Computed values

Task: estimate the r²SCAN result for GaAl2B3As6 (space group Cm) (remark: doubtful: it includes the strain energy of another functional's geometry).
Answer: alloy formation enthalpy from the Cm parent compounds GaAl5As6 and GaB5As6 111.9 meV/atom